DFT results

* dolomite-type SrB$_{2}$SnO$_{6}$, indium substituting for tin, 1 in every 4 substituted: r²SCAN total spin moment per cell 1 μB, maximum atom-resolved spin moment 0.061 μB
* Pt7Au (Fm-3m): LDA (remark: doubtful) mixing energy relative to Pt and Au in the Fm$\bar{3}$m structure 24.78 meV per atom
* K$_{6}$ZnS$_{4}$ (P6$_{3}$mc), arsenic substituting for sulfur (7-fold site), doped with 6.25% arsenic: HSE06 (remark: doubtful) computed largest gap near E$_{F}$ 1.202 eV
* GeSi$_{2}$N$_{4}$ (P2$_{1}$/m), (010) surface, 7.4 Å thin film: PBE (remark: doubtful: it includes the strain energy of another functional's geometry) specific surface energy 2.39 J/m2